First-principles data

With TASK, we obtain for N on O's site with added H near the interface of amorphous HfO2 on amorphous In2O3 (5.5 Å into the amorphous In2O3 from interface 1) (remark: one site in one model; shallow levels aren't counted; the passivant doesn't stay bonded at the defect; includes a wider rearrangement of the stack; a more oxidized form may be more stable; its depth differs with its charge) a most stable defect charge state with the Fermi energy at the amorphous In2O3 valence-band edge of 6 e and a q(E_F = E_CBM), a-In2O3 of 0.00 e.